Simulation summary

Within transition-state theory on rev-vdW-DF2//r2SCAN+rVV10, the reaction O-H* + RuO4 → O-RuO3(OH)* at a full inhibitor layer of (dimethylamino)dimethyl(octyl)silane (bound by SiMe2(nOct)(NMe2) + H* → SiC10H23* + C2H7N; 2.8 per nm²), less one molecule per cell, on a-SiO2 slab with 4.1 surface OH per nm² (cell footprint 1.45 nm², gas pressure set to 10 Pa) (remark: not checked against measurements; an unconfirmed saddle; one patch of a glass that a learned potential made; the reference layer relaxed to a lower form; the slab has a lower form; with estimated vibrations) is found to have a decadic logarithm of the rate coefficient in s⁻¹ for reaction out of the adsorbed state at 250 °C of 0.3.
The reaction [C5H7O2]* + HfCp(OMe)3 → OMe* + [C5H7O2]Hf(C5H5)(OMe)2* (HfCp(OMe)3 = (cyclopentadienyl)trimethoxohafnium) at a full inhibitor layer of acetylacetone (enol) (bound by Hacac → C5H7O2* + ½ H2; 2.7 per nm²) on bare Cu(111) (1.48 nm² cell) was studied in r2SCAN+rVV10 (remark: an unconfirmed saddle), where its TS Hf···O distance, shorter reacting contact equals 2.11 angstrom, its longer reacting Hf-O distance at the transition state equals 3.14 angstrom and its reacting O–Cu bond distance at the saddle point equals 1.94 angstrom.
HfCl4 adsorbed on a full inhibitor layer of 3-hexyne (bound by hexyne + H* → C6H11*; 2.7 per nm²), less one molecule per cell, on amorphous WO3 with 4.1 × 10¹⁴ OH/cm² (model of W native oxide) (slab cell with a surface area of 1.46 nm²) was studied in optB88-vdW//r2SCAN+rVV10 (remark: not checked against measurements; one patch of a glass that a learned potential made; the adsorbed precursor has a lower state, perhaps behind a barrier), where its E_ads of the molecule (negative = bound) equals -1.08 eV.
Within optB88-vdW//r2SCAN+rVV10, the reaction Ru(EtCp)2 → C14H17Ru* + H* (by C-H scission; Ru(EtCp)2 = bis(ethylcyclopentadienyl)ruthenium) on bare Pnma-NiSi(010) (b < a, c) (slab cell with a surface area of 1.13 nm²) (remark: not checked against measurements; the slab has a lower form) is found to have an energy of the adsorbed products relative to the separated reactants of -1.46 eV.
The reaction Ru(EtCp)2 → C14H17Ru* + H* (by C-H scission; Ru(EtCp)2 = bis(ethylcyclopentadienyl)ruthenium) at a full inhibitor layer of hexanethiol (bound by HexSH → C6H13S* + ½ H2; 5.7 per nm²), less one molecule per cell, on bare Ru(0001) slab (cell footprint 1.57 nm², gas pressure set to 10 Pa) was studied in transition-state theory on r2SCAN+rVV10 (remark: not checked against measurements; with estimated vibrations), where its decadic logarithm of the rate coefficient in s⁻¹ for reaction out of the adsorbed state at 250 °C equals 1.0.
Within transition-state theory on optB88-vdW//r2SCAN+rVV10, the reaction Ru(dmpd)2 → Ru(dmpd)* + dmpd* (Ru(dmpd)2 = bis(2,4-dimethylpentadienyl)ruthenium) on amorphous Al2O3 with 7.2 OH per nm² (2.22 nm² cell, gas at 10 Pa) (remark: r2SCAN+rVV10 missed its lab check on sticking probabilities; a higher saddle may lie on the way; an approximate top, which may be no true saddle; one patch of a glass that a learned potential made; other bonds change too; the product can fall back, so it assumes a further step that takes 1 s; the slab has a lower form; with estimated vibrations) is found to have a log10(net TOF / s⁻¹) at 150 °C, without competing reactions of -28.5, a log10(net TOF / s⁻¹) at 250 °C, without competing reactions of -25.4, a log10(net TOF / s⁻¹) at 350 °C, without competing reactions of -23.7 and a log10(net TOF / s⁻¹) at 450 °C, without competing reactions of -22.5.
Within HSE06-D3(BJ)//r2SCAN+rVV10, the reaction O-H* + Si(nPr)Cl3 → O-Si(nPr)Cl2* + HCl (Si(nPr)Cl3 = trichloro(propyl)silane) on a-HfO2 slab with 6.7 surface OH per nm² (slab cell with a surface area of 1.19 nm²) (remark: r2SCAN+rVV10 missed its lab check on barriers; a higher saddle may lie on the way; one patch of a glass that a learned potential made; other bonds change too; the saddle may be that of another motion) is found to have a ΔE‡ relative to the separated reactants of -0.73 eV and a largest local barrier along the path, from an on-path minimum of 0.91 eV.
The reaction MoOF3* + H2 → MoHOF2* + HF on hydroxylated monoclinic ZrO2(-111), with 4.5 bridging OH per nm², carrying the product of O-H* + MoOF4 → O-MoOF3* + HF (1.33 nm² cell, gas at 10 Pa) was studied in transition-state theory on optB88-vdW//r2SCAN+rVV10 (remark: not checked against measurements), where its EA (Arrhenius) for volatile product desorption at 250 °C equals 0.35 eV and its log10 of the rate coefficient for desorption of the gaseous product in s⁻¹ at 250 °C equals 11.9.
The reaction Ru(EtCp)2 → C14H17Ru* + H* (by C-H scission, on the surface's metal atoms; Ru(EtCp)2 = bis(ethylcyclopentadienyl)ruthenium) at a full inhibitor layer of 1-octanethiol (bound by OctSH → C8H17S* + ½ H2; 5.6 per nm²) on TiN(100) (clean surface) (cell footprint 1.78 nm², gas pressure set to 10 Pa) was studied in transition-state theory on optB88-vdW//r2SCAN+rVV10 (remark: not checked against measurements; from a constrained structure, not a true saddle; its electronic state is in doubt; the final products' energy is unknown; with estimated vibrations), where its log10(net TOF / s⁻¹) at 150 °C, without competing reactions equals -77.4, its log10(net TOF / s⁻¹) at 250 °C, without competing reactions equals -62.8 and its log10(net TOF / s⁻¹) at 350 °C, without competing reactions equals -52.8.
The reaction Hf(NMe2)4 → Hf(NMe2)3* + NMe2* (Hf(NMe2)4 = tetrakis(dimethylamido)hafnium) at a full inhibitor layer of (dimethylamino)trimethylsilane (bound by SiMe3(NMe2) → SiC3H9* + C2H6N*; 1.3 per nm²), less one molecule per cell, on bare TiSi2(001) in the C54 phase (cell footprint 1.57 nm², gas pressure set to 10 Pa) was studied in transition-state theory on rev-vdW-DF2//r2SCAN+rVV10 (remark: not checked against measurements; the slab has a lower form; with estimated vibrations), where its kB T² d ln k/dT for the reaction from the adsorbed state at 250 °C equals 0.51 eV and its decadic logarithm of the rate coefficient in s⁻¹ for reaction out of the adsorbed state at 250 °C equals 8.2.
Within rev-vdW-DF2//r2SCAN+rVV10, the reaction O-H* + Hf(MeCp)2Me(OMe) → O-Hf(MeCp)2(OMe)* + CH4 (Hf(MeCp)2Me(OMe) = methoxo(methyl)bis(methylcyclopentadienyl)hafnium) on a-InGaZnO4 slab with 6.9 surface OH per nm² (slab cell with a surface area of 1.16 nm²) (remark: r2SCAN+rVV10 missed its lab check on barriers; one patch of a glass that a learned potential made; the slab has a lower form) is found to have an ETS − EIS, with the adsorbed state as initial state (IS) of 0.58 eV and a ΔE‡ relative to the separated reactants of -0.78 eV.
Within r2SCAN+rVV10, the reaction Mo(PhEt)2 → C16H19Mo* + H* (by C-H scission; Mo(PhEt)2 = bis(ethylbenzene)molybdenum) at a full inhibitor layer of aniline (bound by aniline → C6H6N* + ½ H2; 2.7 per nm²) on bare W(110) slab (slab cell with a surface area of 1.48 nm²) (remark: not checked against measurements; a structure isn't fully relaxed) is found to have a ΔE‡ relative to the separated reactants of 0.20 eV, an ETS(inhibited) − ETS(uninhibited), each at its best site of 4.10 eV and an energy of the adsorbed products relative to the separated reactants of -0.86 eV.
Within transition-state theory on r2SCAN+rVV10, the reaction MoO2Cl2 → MoOCl2* + O* at a full inhibitor layer of CF3C2H4SH (bound by CF3C2H4SH → C3H4SF3* + ½ H2; 5.9 per nm²), less one molecule per cell, on bare Mo(110) (1.54 nm² cell, gas at 10 Pa) (remark: not checked against measurements; from a constrained structure, not a true saddle; other bonds change too; the inhibitors move aside, over an unknown barrier; the reference layer relaxed to a lower form; the top may be a constrained point on the way into the layer; with estimated vibrations) is found to have a log10(net TOF / s⁻¹) at 250 °C, without competing reactions of -5.4, a log10(net TOF / s⁻¹) at 400 °C, without competing reactions of -4.3 and a log10(net TOF / s⁻¹) at 550 °C, without competing reactions of -3.6.
The reaction O-[C4H12NSi]* + MoO2Cl2 → O-MoO2Cl* + [C4H12NSi]Cl at a full inhibitor layer of bis(dimethylamino)dimethylsilane (bound by SiMe2(NMe2)2 + H* → SiC4H12N* + C2H7N; 2.0 per nm²), less one molecule per cell, on amorphous MoO3 with 4.1 OH/nm² (model of the native oxide on Mo) (cell footprint 1.46 nm², gas pressure set to 10 Pa) was studied in transition-state theory on optB88-vdW//r2SCAN+rVV10 (remark: not checked against measurements; one patch of a glass that a learned potential made; with estimated vibrations), where its log10(net TOF / s⁻¹) at 250 °C, without competing reactions equals -7.1, its log10(net TOF / s⁻¹) at 400 °C, without competing reactions equals -5.6 and its log10(net TOF / s⁻¹) at 550 °C, without competing reactions equals -4.7.
Within optB88-vdW//r2SCAN+rVV10, the reaction Ru(EtCp)2 → C14H17Ru* + H* (by C-H scission; Ru(EtCp)2 = bis(ethylcyclopentadienyl)ruthenium) at a full inhibitor layer of butanethiol (bound by BuSH → C4H9S* + ½ H2; 7.0 per nm²), less one molecule per cell, on bare Rh(111) slab (slab cell with a surface area of 0.99 nm²) (remark: not checked against measurements; its electronic state is in doubt; r2SCAN+rVV10's magnetism here may be an artefact; the reference layer relaxed to a lower form) is found to have an energy of the adsorbed products relative to the separated reactants of 2.71 eV.
The reaction Ru(tmm)(CO)3 → C7H5O3Ru* + H* (by C-H scission; Ru(tmm)(CO)3 = tricarbonyl(trimethylenemethane)ruthenium) on Co(0001), with a full layer of H in fcc hollows (0.84 nm² cell) was studied in optB88-vdW//r2SCAN+rVV10 (remark: r2SCAN+rVV10 missed its lab check on barriers), where its ETS − EIS, with the adsorbed state as initial state (IS) equals 2.36 eV and its ΔE‡ relative to the separated reactants equals 1.78 eV.
The reaction RuO4 → RuO3* + O* (with further changes of bonds) on clean CoSi2(111) terminated by a Si-Co-Si trilayer (cell footprint 1.10 nm², gas pressure set to 10 Pa) was studied in transition-state theory on r2SCAN+rVV10 (remark: this method missed its lab check on sticking probabilities; a higher saddle may lie on the way; a structure isn't fully relaxed; other bonds change too), where its log10 kr (reverse reaction, kr in s⁻¹) at 250 °C equals 2.0 and its log10 of the reactive sticking coefficient at 250 °C equals 0.0.
Within rev-vdW-DF2//r2SCAN+rVV10, the reaction MoCl5 → MoCl4* + Cl* at a full inhibitor layer of 3-hexyne (bound by hexyne + H* → C6H11*; 2.8 per nm²) on wz-CoO(0001) with 5.7 bridging OH nm⁻², as a model of the native oxide on cobalt (slab cell with a surface area of 1.40 nm²) (remark: not checked against measurements; from a constrained structure, not a true saddle; its electronic state is in doubt; the adsorbed precursor is ionized, so this holds only at about one per cell; this method nearly closes the oxide's gap) is found to have an ETS − EIS, with the adsorbed state as initial state (IS) of 1.55 eV.
The reaction MoCl5 → MoCl4* + Cl* at a full inhibitor layer of pyridine (bound by pyridine → C5H4N* + ½ H2; 5.2 per nm²), less one molecule per cell, on bare cubic TaN(100), distorted (1.54 nm² cell, gas at 10 Pa) was studied in transition-state theory on rev-vdW-DF2//r2SCAN+rVV10 (remark: not checked against measurements; each molecule is taken to wait as the bound ion; from a constrained structure, not a true saddle; the ideal slab's distortion is peculiar to this cell; the top may be a constrained point on the way into the layer; with estimated vibrations), where its log10 kr (reverse reaction, kr in s⁻¹) at 400 °C equals 10.6.
The reaction Co(CO)2(C5H4)* + H2 → Co(CO)(C5H4)(H2)* + CO (with the co-reactant's H-H bond parted) on Cu2O(100) with 5.6 bridging OH per nm² (a model of copper's native oxide), carrying the product of CoCp(CO)2 → C7H4CoO2* + H* (by C-H scission) (slab cell with a surface area of 1.43 nm²) was studied in r2SCAN+rVV10 (remark: not checked against measurements; the precursor's own reaction is doubtful), where its energy of the adsorbed products relative to the separated reactants equals 0.76 eV, its reaction energy to the fully separated products, referenced to the separated reactants equals 1.02 eV, its ΔEr for non-interacting reactants going to non-interacting products, with the surface annealed equals 0.90 eV and its ΔE_des (gaseous product) equals 0.26 eV.
The reaction HfCp2Cl2 → Hf(C5H5)2Cl* + Cl* (HfCp2Cl2 = dichlorobis(cyclopentadienyl)hafnium) on disordered RuO2/Ru(0001) with 3.8 OH nm⁻², a stand-in for ruthenium's native oxide (slab cell with a surface area of 1.57 nm²) was studied in optB88-vdW//r2SCAN+rVV10 (remark: not checked against measurements; its electronic state is in doubt; one patch of a glass that a learned potential made), where its energy of the adsorbed products relative to the separated reactants equals -1.57 eV.